Pd substituting for Zn (PdZn) in ZnO (charge +1, spin 3/2, about C3v symmetry, nucleus: Zn with 4 O at 1.95 to 2.01 Å, 3.3 Å from the atom with the most spin, mean of 6 alike) was studied in r²SCAN on HSE06 geometries (remark: the isotropic part lacks core polarization), where its a_iso(⁶⁷Zn) equals -2.32 MHz and its b(⁶⁷Zn) (hyperfine convention A∥ = a + 2b) equals -0.44 MHz.